Computed values

crystal & space group & system & functional & remark & Voronoi spin population of the atom [electrons] \\
\hline
monoclinic HfO$_2$ & P2$_1$/c & S-Sn pair ($\mathrm{S_{O}}$–$\mathrm{Sn_{Hf}}$), charge -1, spin 1/2, on the O site with 3 Hf at a mean 2.08 Å, about C1 symmetry, nucleus: O with 3 Hf at 2.07 to 2.12 Å, 5.01 Å from the atom with the most spin & r2SCAN on HSE06 geometries & this charge is never the stable one & 0.028 \\